Ru(0001)-(2×2) with 0.25 ML of O in hcp sites, Cl atom (bonded to Hf, and to Ru of the surface; one of 2 alike) of intact adsorbed HfCp2Cl2, adsorption density 0.99 nm⁻²
functional: RPBE ΔSCF on r2SCAN+rVV10 geometries
remark: not checked against measurements
core-level Cl 2p3/2 binding-energy shift (relative to Cl bonded to Hf in gaseous HfCp2Cl2, after adding the adsorbate-free surface's work function): -0.69 eV

clean Ir(111) surface, Cl atom (in Cl5W; bonded to W) of reacted WCl6 (split into Cl5W (on Ir) and Cl (on Ir)), adsorption density 0.98 nm⁻²
functional: PBEsol ΔSCF on r2SCAN+rVV10 geometries
remark: not checked against measurements; other products may be lower; a charge-transfer final state, so the main line may lie higher
core-level Cl 2p3/2 binding-energy shift (relative to Cl bonded to W in gaseous WCl6, after adding the adsorbate-free surface's work function): -2.22 eV

amorphous Al2O3 with 7.2 F per nm², Cl atom (bonded to B, and to Al of the surface; Cl-B 1.88 Å, Cl-surface Al 2.59 Å) of intact adsorbed BCl3, coverage 0.90 per nm²
functional: HSE06 ΔSCF on r2SCAN+rVV10 geometries
remark: not checked against measurements; one small patch, and a learned potential made the glass; the surface is metastable, as it has a lower form; partly dissociated, with a bond stretched by over 18%; at best metastable, as a reacted form is lower; a bond of the surface opens
core-level Cl 2p3/2 binding-energy shift (relative to Cl bonded to B in gaseous BCl3): -0.83 eV

dried a-SiO2 with strained, exposed Si atoms and 1.4 free OH groups per nm², Cl atom (in Cl4MoO; bonded to Mo; accepting an H bond from O; one of 4 alike) of reacted MoOCl4 (inserted into a surface Si-O bond), adsorption density 0.69 nm⁻²
functional: r2SCAN ΔSCF on r2SCAN+rVV10 geometries
remark: not checked against measurements; one small patch, and a learned potential made the glass; the surface is metastable, as it has a lower form; other products may be lower
core-level Cl 2p3/2 binding-energy shift (relative to Cl bonded to Mo in gaseous MoOCl4): -1.21 eV
initial-state part of the Cl 2p3/2 shift (relative to Cl bonded to Mo in gaseous MoOCl4): -0.47 eV
final-state (screening) part of the Cl 2p3/2 shift (relative to Cl bonded to Mo in gaseous MoOCl4): -0.74 eV

clean Mo(110) surface, Cl atom (bonded to Si) of intact adsorbed Si(nPr)Cl3, adsorption density 0.89 nm⁻²
functional: r2SCAN ΔSCF on r2SCAN+rVV10 geometries
remark: not checked against measurements; at best metastable, as a reacted form is lower; the hole is probably overscreened in this small cell; a charge-transfer final state, so the main line may lie higher
core-level Cl 2p3/2 binding-energy shift (relative to Cl bonded to Si in gaseous Si(nPr)Cl3, after adding the adsorbate-free surface's work function): -0.66 eV
final-state (screening) part of the Cl 2p3/2 shift (relative to Cl bonded to Si in gaseous Si(nPr)Cl3, after adding the adsorbate-free surface's work function): -1.82 eV

bare Si(100) p(2×2) surface with tilted dimers, Cl atom (bonded to Si of the surface) of the adsorbed product of the step HfCl4 → HfCl3* + Cl*, adsorption density 0.85 nm⁻²
functional: HSE06 ΔSCF on r2SCAN+rVV10 geometries
remark: not checked against measurements; the product may have lower forms
core-level Cl 2p3/2 binding-energy shift (relative to Cl bonded to Hf in gaseous HfCl4): -2.18 eV

fluorinated monoclinic HfO2(001), with 7.6 bridging F per nm², Cl atom (bonded to Hf, and to Hf of the surface; one of 2 alike) of intact adsorbed HfCl4, coverage 0.95 per nm²
functional: PBEsol ΔSCF on r2SCAN+rVV10 geometries
remark: not checked against measurements; one of several forms of this termination; the surface is metastable, as it has a lower form
core-level Cl 2p3/2 binding-energy shift (relative to Cl bonded to Hf in gaseous HfCl4): -1.41 eV

bare amorphous InGaZnO4, Cl atom (bonded to In, and to Zn of the surface) of intact adsorbed InCl3, coverage 0.86 per nm²
functional: PBEsol ΔSCF on r2SCAN+rVV10 geometries
remark: not checked against measurements; one small patch, and a learned potential made the glass
core-level Cl 2p3/2 binding-energy shift (relative to Cl bonded to In in gaseous InCl3): -1.26 eV